First-principles data

Q: What does HSE06 give for Pd$_6$CoFe (P4/mmm, No. 123) (-2.25% biaxial strain in the (001) plane, other dimensions held)?
A: The electronic DOS in a window of about ±0.2 eV centered on the Fermi energy is 0.433 states/eV per atom, the spin polarisation near the Fermi level is -54.87 % and the largest local magnetic moment (spin contribution) is 3.773 Bohr magnetons.

Q: What does evGW0@r2SCAN give for SOI2 (P21/m)?
A: The computed band-gap energy is 2.32 eV.

Q: What does r2SCAN give for CdKRbTe (F$\bar{4}$3m, No. 216)?
A: The elastic stiffness constant C$_{44}$ is 11.04 GPa, the Poisson's ratio from the Hill-averaged bulk and shear moduli is 0.258, the polycrystalline longitudinal sound velocity is 2.604 km s⁻¹, the transverse elastic wave velocity in the polycrystal is 1.488 km s⁻¹ and the Debye temperature derived from elastic moduli is 145.7 K.

Q: What does EAM (force field) give for Pt$_4$WMo (C2/m, No. 12) (remark: without LO-TO splitting)?
A: The highest optical phonon frequency at Γ is 193 cm-1.

Task: estimate the GFN1-xTB (tight binding) result for W$_4$S$_6$TeSe (Pm, No. 6) (remark: doubtful: it relaxed to a cell whose proportions differ from the given one's by over 8%).
Answer: mean atomic volume 17.4 Å3/atom

Q: What does r2SCAN give for Mn$_2$Pt$_3$Co$_4$ (C2/m, No. 12) (-1.2% biaxial strain in the (001) plane) (remark: doubtful)?
A: The strain energy per atom is 1.921 meV/atom and the mean biaxial stress (tension positive) is -1.567 GPa.

Task: estimate the PET-OMat-S (machine-learned potential) result for Cr$_2$Cu$_2$Pb$_2$TeS$_5$ (Pm, No. 6).
Answer: mean atomic volume 20.8 Å3/atom

Task: estimate the HSE06 result for CdCuAgSiTe$_4$ (I$\bar{4}$, No. 82) (+0.8% biaxial strain in the (001) plane).
Answer: mean atomic volume 30.1 Å3/atom

Task: estimate the SOGGA11 result for Ga$_2$Zn$_3$Ni$_3$ (Pmmm, No. 47).
Answer: E$_{form}$ -0.21 eV atom⁻¹

Q: What does r2SCAN give for Au$_4$RbFr$_3$ (Pmmm, No. 47)?
A: The transverse elastic wave velocity in the polycrystal is 1.002 km s⁻¹ and the Debye temperature derived from elastic moduli is 97.44 K.

Q: What does PBEsol+U give for SnZnEr (P6$_3$/mmc, No. 194)?
A: The net magnetic moment μ is 1.00 μ_B/atom.

Task: estimate the r2SCAN result for SrCuTeO6 (P-31c) (+2.4% biaxial strain in the (0001) plane, other dimensions held).
Answer: electronic DOS in a window of about ±0.4 eV centered on the Fermi energy 0.498 states/eV per atom, strain energy per atom 12.77 meV/atom and mean biaxial stress (tension positive) 6.371 GPa